{"formula": "Ta₃Ru₄Al", "sg": "Cmmm, orthorhombic", "xc": "SevenNet-0 (machine-learned potential)", "lowest optical-branch frequency at the BZ center (negative for an imaginary mode) [1/cm]": 61.93}
{"formula": "Hg3Cd5S5Se3", "sg": "P3m1", "xc": "PET-MAD-S 1.6 (machine-learned potential)", "lowest optical-branch frequency at the BZ center (negative for an imaginary mode) [1/cm]": 14.38}
{"formula": "LiAg₂Si", "sg": "Fm3̄m, cubic", "case": "in the unit cell of LiCu₂Si", "xc": "HSE12s+SOC", "lowest optical-branch frequency at the BZ center (negative for an imaginary mode) [1/cm]": 172.4}
{"formula": "Co₄Ni", "sg": "Immm, orthorhombic", "case": "(100) biaxial strain, ε = -1.2%", "xc": "DFT-r2SCAN", "lowest optical-branch frequency at the BZ center (negative for an imaginary mode) [1/cm]": 126.1}
{"formula": "Sn2Pb3S2Te3", "sg": "Cm", "xc": "DFT-r2SCAN", "lowest optical-branch frequency at the BZ center (negative for an imaginary mode) [1/cm]": 18.72}
{"formula": "LuTlS₂", "sg": "R3̄m, rhombohedral", "xc": "DFT-PBEsol", "lowest optical-branch frequency at the BZ center (negative for an imaginary mode) [1/cm]": 43.34, "direction-averaged lattice contribution to the thermal conductivity at 300 K [W m⁻¹ K⁻¹]": 1.835, "κL (⊥ c, 300 K) [W m⁻¹ K⁻¹]": 2.084, "c-axis κ_lat at 300 K [W m⁻¹ K⁻¹]": 1.337, "isotopically pure lattice thermal conductivity κ_pure at 300 K, averaged over x, y and z [W m⁻¹ K⁻¹]": 1.840}
{"formula": "In₄NAs₃", "sg": "R3m, rhombohedral", "case": "(0001) biaxial strain, ε = -1.6%", "xc": "DFT-PBEsol", "lowest optical-branch frequency at the BZ center (negative for an imaginary mode) [1/cm]": 31.45}
{"formula": "BeCd₂O₃", "sg": "Imm2, orthorhombic", "case": "(001) biaxial strain, ε = -2.4%", "xc": "DFT-PBEsol", "lowest optical-branch frequency at the BZ center (negative for an imaginary mode) [1/cm]": 55.11}
{"formula": "Hg₂Zn₃S₂Te₃", "sg": "R3m, rhombohedral", "xc": "DFT-r2SCAN", "lowest optical-branch frequency at the BZ center (negative for an imaginary mode) [1/cm]": 18.69}
{"formula": "TaMo₂N", "sg": "C2/m, monoclinic", "xc": "DFT-r2SCAN", "lowest optical-branch frequency at the BZ center (negative for an imaginary mode) [1/cm]": 125.0}
{"formula": "Au₂AgNiIn₂", "sg": "C2, monoclinic", "case": "(010) biaxial strain, ε = +1%", "xc": "DFT-PBEsol", "lowest optical-branch frequency at the BZ center (negative for an imaginary mode) [1/cm]": 31.49}
{"formula": "Pd₅Cd", "sg": "Cmmm, orthorhombic", "xc": "DFT-PBEsol", "lowest optical-branch frequency at the BZ center (negative for an imaginary mode) [1/cm]": 115.2}
{"formula": "SrMg₂TeO₆", "sg": "R3̄, rhombohedral", "case": "at 5 GPa", "xc": "DFT-PBEsol", "lowest optical-branch frequency at the BZ center (negative for an imaginary mode) [1/cm]": 104.7, "average high-frequency dielectric constant": 3.455, "orientationally averaged refractive index in the long-wavelength limit": 1.859, "ne − no": 0.055}
{"formula": "GaGe₃C₃N", "sg": "Pm, monoclinic", "xc": "DFT-r2SCAN", "lowest optical-branch frequency at the BZ center (negative for an imaginary mode) [1/cm]": 151.1, "average high-frequency dielectric constant": 7.010, "orientationally averaged refractive index in the long-wavelength limit": 2.647}
{"formula": "La₂Cu₂In", "sg": "Immm, orthorhombic", "xc": "DFT-r2SCAN", "lowest optical-branch frequency at the BZ center (negative for an imaginary mode) [1/cm]": 78.96}
{"formula": "Cd₂Mg₂SeTe₃", "sg": "Pmm2, orthorhombic", "xc": "DFT-r2SCAN", "lowest optical-branch frequency at the BZ center (negative for an imaginary mode) [1/cm]": 36.11, "direction-averaged lattice contribution to the thermal conductivity at 300 K [W m⁻¹ K⁻¹]": 5.041, "isotopically pure lattice thermal conductivity κ_pure at 300 K, averaged over x, y and z [W m⁻¹ K⁻¹]": 5.168}
{"formula": "SrGaN", "sg": "P4/nmm, tetragonal", "case": "[100] axis strained by -3%, remaining dimensions unchanged", "xc": "DFT-PBEsol", "lowest optical-branch frequency at the BZ center (negative for an imaginary mode) [1/cm]": 69.14}
{"formula": "zinc(II) sulfide", "sg": "P3m1, trigonal", "xc": "DFT-r2SCAN", "lowest optical-branch frequency at the BZ center (negative for an imaginary mode) [1/cm]": 33.87, "average high-frequency dielectric constant": 5.408, "orientationally averaged refractive index in the long-wavelength limit": 2.326, "ne − no": 0.011, "experiment": "ZnS (phase not stated): electronic permittivity 5.13; ZnS (wurtzite, P63mc): size of the birefringence 0.004 (single crystal, at 1400 nm); ZnS (β, F-43m): refractive index 2.3 (300 K)"}
{"formula": "AuSbF₆", "sg": "R3̄, rhombohedral", "xc": "DFT-HSE06", "lowest optical-branch frequency at the BZ center (negative for an imaginary mode) [1/cm]": 35.22}
{"formula": "W₂Ru₃Cu₃", "sg": "Amm2, orthorhombic", "xc": "DFT-PBEsol", "lowest optical-branch frequency at the BZ center (negative for an imaginary mode) [1/cm]": 95.35, "electron-phonon coupling constant λ": 0.435, "300 K electron mean free path [nm]": 4.464}
{"formula": "PtAg₅", "sg": "P6̄2m, hexagonal", "xc": "PET-OMat-S (machine-learned potential)", "lowest optical-branch frequency at the BZ center (negative for an imaginary mode) [1/cm]": 62.42}
{"formula": "RuNiCu", "sg": "P3m1, trigonal", "xc": "DFT-r2SCAN", "lowest optical-branch frequency at the BZ center (negative for an imaginary mode) [1/cm]": 111.4}
{"formula": "rock-salt hafnium mononitride", "case": "+3.6% [110]/[001] shear strain", "xc": "DFT-r2SCAN", "lowest optical-branch frequency at the BZ center (negative for an imaginary mode) [1/cm]": 486.4, "electron-phonon coupling constant λ": 0.946, "300 K electron mean free path [nm]": 4.411}
{"formula": "SrTl₂O₂", "sg": "R3̄m, rhombohedral", "xc": "PET-OMAD-S+D3(BJ) (machine-learned potential)", "lowest optical-branch frequency at the BZ center (negative for an imaginary mode) [1/cm]": 41.94, "direction-averaged lattice contribution to the thermal conductivity at 300 K [W m⁻¹ K⁻¹]": 2.839, "κL (⊥ c, 300 K) [W m⁻¹ K⁻¹]": 3.598, "c-axis κ_lat at 300 K [W m⁻¹ K⁻¹]": 1.322, "isotopically pure lattice thermal conductivity κ_pure at 300 K, averaged over x, y and z [W m⁻¹ K⁻¹]": 2.846}